AlB2-type HfB2, (10-12) surface plane by DFT (r2SCAN) -> specific surface energy 3.64 J m-2
MgGeP2 (I-42d), (001) surface by DFT (r2SCAN) -> specific surface energy 0.96 J m-2
Cd2Ti3O8 (P63mc), (11-21) surface by DFT (r2SCAN) -> specific surface energy 1.02 J m-2
Pr6N5 (C2/m, #12), (021) surface plane by DFT (r2SCAN) -> specific surface energy 1.04 J m-2
Ag3Cd2 (C2/m, #12), (21-1) surface plane by DFT (r2SCAN) -> specific surface energy 0.78 J m-2
Pt3Te2 (R32, #155), (10-10) surface plane by DFT (r2SCAN) -> specific surface energy 0.73 J m-2
double perovskite Sr2CuTeO6, (100) surface plane by DFT (r2SCAN) -> specific surface energy 1.23 J m-2
Na5YO4 (Immm, #71), (015) surface plane by DFT (r2SCAN) -> specific surface energy 0.59 J m-2
TaMo2B2 (P4/mbm, #127), (211) surface plane by DFT (r2SCAN) -> specific surface energy 2.83 J m-2
zincblende MgTe, (331) surface plane by DFT (r2SCAN) (remark: may be polar) -> specific surface energy 0.56 J m-2
MgNi4Pt (F-43m), (211) surface by DFT (r2SCAN) -> specific surface energy 1.84 J m-2
Fe2TiO5 (Cmcm), (010) surface by r2SCAN+U -> specific surface energy 1.00 J m-2
Cu2CdGeTe3Se (Cm, #8), (100) surface plane by DFT (r2SCAN) (remark: may be polar) -> specific surface energy 0.40 J m-2
CaLa2TiO6 (P2_1/c, #14), (11-3) surface plane by DFT (r2SCAN) -> specific surface energy 0.97 J m-2
Mg2Si2Sb3P (C2, #5), (110) surface plane by DFT (r2SCAN) (remark: may be polar) -> specific surface energy 0.71 J m-2
KBi2 (Fd-3m, #227), (111) surface plane by r2SCAN+rVV10 -> specific surface energy 0.39 J m-2